First-principles data

| Compound | Space group | Case | Theory | Remark | Result |
|---|---|---|---|---|---|
| AgLi$_2$HF$_2$ | P$\bar{3}$m1 | +3% (0001) biaxial strain, out-of-plane dimension fixed | PBEsol | doubtful | density of states within about 0.2 eV of the Fermi level 0.080 states/eV per atom |
| AuC$_6$ | P6/mmm | - | PET-OMAD-S (machine-learned potential) | - | elastic constant C11 621.9 GPa; elastic constant C12 127.5 GPa; elastic constant C13 17.72 GPa; elastic constant C33 26.73 GPa; elastic constant C44 -2.75 GPa |
| Cd$_2$Sn$_2$Se$_3$Te | Pmmm | fixed Sn$_2$Ge$_2$Se$_3$Te cell | LDA | - | calculated band gap 0.0 eV |
| Ga$_4$CdZnO$_8$ | F$\bar{4}$3m | biaxially strained by -1.5% in the (001) plane | GFN1-xTB (tight binding) | - | energy relative to the unstrained cell 1.535 meV/atom; mean in-plane stress, positive in tension -1.407 GPa |